- CaNb$_{2}$Ru$_{3}$ (P4/mmm): OFR2 electronic DOS in a window of about ±0.4 eV centered on the Fermi energy 0.629 states/eV per atom